With r2SCAN+rVV10, we obtain for K_{Bi} in alpha-bismuth telluride a Bader charge on K for defect charge state q = 0 of 0.77 e and a Bader charge on K for defect charge state q = -2 of 0.74 e. Calculations on interstitial K in BN (F-43m) with r2SCAN meta-GGA (remark: this charge state isn't settled) yield a Bader charge on K for defect charge state q = -1 of 0.49 e. Calculations on K_{i} in Bi3SbTe6 (R-3m, no. 166) (ordered alloy) with r2SCAN+rVV10 yield a Bader charge on K for defect charge state q = +1 of 0.71 e. With r2SCAN+rVV10, we obtain for K_{Al} in zinc-blende aluminum antimonide a Bader charge on K for defect charge state q = 0 of 0.71 e and a Bader charge on K for defect charge state q = -2 of 0.70 e. With r2SCAN+rVV10, we obtain for K on In's site in In3AlAs4 (P-43m) (an ordered alloy) a Bader charge on K for defect charge state q = 0 of 0.75 e and a Bader charge on K for defect charge state q = -2 of 0.73 e.